GGA-PBEsol gives ZnNi2Pd in P4/mmm, #123 a volume of 12 Å3/atom.
r²SCAN predicts that Mo3Nb5 in P4/mmm, #123 (-2% biaxial strain in the (100) plane) has a volume of 17 Å3/atom.